DFT results

1. diamond cubic Si, (In_Si + In_Si) complex, in the q = 0 charge state: r²SCAN (remark: such values missed their lab check; one k-point can split like atoms by about 0.3 eV; the frozen core may make Si's shifts 10 to 20% too large) Si 2p core-electron binding energy shift ΔCEBE referenced to defect-free bulk (initial-state model, mean of 4 atoms at a distance of 3.1 Å from the defect centre) -0.23 eV, Si 2p core-electron binding energy shift ΔCEBE referenced to defect-free bulk (initial-state model, mean of 2 atoms at a distance of 3.2 Å from the defect centre) -0.27 eV, Si 2p core-electron binding energy shift ΔCEBE referenced to defect-free bulk (initial-state model, mean of 2 atoms at a distance of 4.1 Å from the defect centre) -0.05 eV, Si 2p core-electron binding energy shift ΔCEBE referenced to defect-free bulk (initial-state model, mean of 6 atoms at a distance of 4.9 Å from the defect centre) 0.10 eV